Computed values

Crystal; Space group; Case; Method; Remark; Result
Hf2TiS6; C2/m; S vacancy, site 4i at 0.37 0 0.98; r²SCAN+rVV10 with HSE06 band edges; further charges may be stable; "number of unpaired electrons per defect of charge +2 0.00; number of unpaired electrons per defect of charge +1 1"
4H-silicon carbide; -; phosphorus–chlorine defect pair (P_C–Cl_C); HSE06 hybrid DFT; Cl_C–P_C(+4) may not be converged; spin magnetic moment in the +4 charge state 0 μB
Ag2InBSe4; I-4; neutral B vacancy, B-rich; r2SCAN meta-GGA; -; energy of formation 2.14 eV
calcium magnesium orthosilicate olivine (110); -; terminated by SiO over 2 O and O; r2SCAN meta-GGA; -; surface energy per unit area 1.65 J/m2
Ca4Al2Si2O11; C2, no. 5; neutral vacancy on the oxygen sublattice, O-rich growth conditions, 4c site at fractional coordinates (0.17, 0.95, 0.52); r2SCAN meta-GGA; -; energy of formation 5.74 eV
ordered Mg0.5Zn0.5SiAs2 (110); I-4, no. 82; terminated by As over ZnSi, from the bulk band edges; r2SCAN meta-GGA; -; E_vac − E_CBM 3.95 eV
barium copper oxide Ba2Cu3O5; Cmmm, no. 65; -; r2SCAN meta-GGA; -; "energy above the convex hull 29 meV atom⁻¹; cohesive energy 4.61 eV atom⁻¹; density ρ 6.06 g cm⁻³"
TaW3 intermetallic; Cmcm, no. 63; (001) facet, terminated by TaW3 over TaW3; r2SCAN meta-GGA; -; work function φ 4.77 eV
Tb3CuSiSe7; P63; Si on Cu's site; HSE06 hybrid DFT; 4f levels left out; "E(3+/2+) - E_VBM 0.38 eV; E_CBM - E(3+/2+) 1.97 eV; E(2+/+) - E_VBM 0.94 eV; E_CBM - E(2+/+) 1.41 eV"
TmNi4Au intermetallic; F-43m, no. 216; (100) facet, terminated by half a layer of Au over 2 Ni; r2SCAN meta-GGA; -; out-of-plane displacement of outer gold atoms (positive away from the slab centre) -0.22 Å
C2AS (Ca2Al2SiO7); P2_1, no. 4; (001) facet, terminated by O over CaSiO; r2SCAN meta-GGA; -; "position of filled surface states above the valence band edge 1.02 eV; depth of empty surface states below the conduction band minimum 0.33 eV; tensile surface stress τ averaged over in-plane directions 0.7 N/m"
SrZr4(AsO4)6; R-3; N on O's site, site 18f at 0.01 0.18 0.09; r²SCAN with HSE06 band edges; -; "E(+/0) - E_VBM 1.57 eV; E_CBM - E(+/0) 4.83 eV; E(0/-) - E_VBM 2.80 eV; E_CBM - E(0/-) 3.60 eV"
LaTiSbO6 (2-1-12); P312, no. 149; terminated by O over 2 O, from the bulk band edges; r2SCAN meta-GGA; -; ionisation energy 7.59 eV
Cu2CdGeTeSe3 (110); Cm, no. 8; terminated by half a layer of Cd over Te, from the bulk band edges; HSE06 hybrid DFT; -; E_vac − E_CBM 4.22 eV
Ba2Al intermetallic; I4/mmm, no. 139; -; r²SCAN+rVV10; -; NN Ba–Al separation 3.53 Å
Mn3O(PO4)3; P21/m; (10-1) surface, ending in 2 O over Mn, half a plane of O and P and, on the other side, ending in half a plane of O over P; r2SCAN meta-GGA; The work function lies outside the usual range, so it may be wrong; "averaged surface energy E_surf 0.92 J/m2; half the trace of the mean surface stress tensor (tensile positive) 1.4 N/m"